Computed values

- TaNbN2 (space group P2/m), at 3 GPa: PET-OMAD-S (machine-learned potential) volume per atom 10.4 Å³/atom
- orthorhombic FeCo (space group Cmmm, orthorhombic): PBEsol average DOS within approximately ±0.2 eV of the Fermi level 0.907 states/eV per atom, Fermi velocity averaged over the Fermi surface 3.456 10⁵ m/s, spin polarisation of the electronic states near the Fermi level -64.21 %, largest on-site spin moment 2.520 μ_B; vs expt.: FeCo (Pm-3m): ordered moment 2.9 μB (for Fe)